crystal & space group & system & method & remark & result \\
\hline
PbMg3S4 & R3m, No. 160 & pressurized to 4 GPa & PBE & doubtful & reciprocal of the direction-averaged inverse hole effective mass 1.992 m_0 \\
BiInSe3 & - & sheet, +2.4% uniaxial strain in its plane, at right angles to a shortest lattice vector & PBE & - & in-plane lateral strain -0.806 % \\
Al4SnO8 & C2/m, No. 12 & - & PBE+D3(BJ) & - & reciprocal of the direction-averaged inverse hole effective mass 4.499 m_0 \\
K2BiNbO6 & Pmm2, No. 25 & - & r2SCAN & doubtful: it includes the strain energy of another functional's geometry & formation energy per atom -2.0 eV/atom \\